First-principles data

1. Zn2GeS4 [I-4]: r²SCAN with independent particles and HSE06's gap, at 589 nm birefringence at 589 nm (if below the direct band gap) 0.031, real part of the refractive index at 589 nm (provided the direct gap exceeds the photon energy) 2.49
2. TaLi₃Se₄ [No. 215]: r²SCAN+rVV10 with independent particles and HSE06's gap, at 589 nm birefringence at 589 nm (if below the direct band gap) 0.000, real part of the refractive index at 589 nm (provided the direct gap exceeds the photon energy) 2.14